formula & case & functional & remark & result \\
\hline
4H-SiC & aluminum-for-carbon substitution, 4H polytype, hexagonal (h) C site, charge -1, no free-carrier scattering, 1e20 defects/cm³, 300 K, relaxation-time approximation & HSE06 (partly with r2SCAN force constants) + T-matrix and Boltzmann transport & the same calculation in r2SCAN missed its lab check on dopants that give free carriers; the defect's scattering is probably a little low; from a small supercell, whose images affect the defect strongly & phonon frequency (below which 50% of the heat is carried) 2.6 THz; phonon mean free path (below which 50% of the heat is carried) 1800 nm \\
non-crystalline In–Ga–Zn oxide with [In]:[Ga]:[Zn] = 2:1:1 & O atom (bonded to 3 In and 1 Ga at 1.99 to 2.44 Å), defect-free, quenched sample 3 & LAK on r2SCAN geometries & such values missed their lab check; a learned potential made the glass & quadrupole coupling C_Q of ¹⁷O -2.39 MHz \\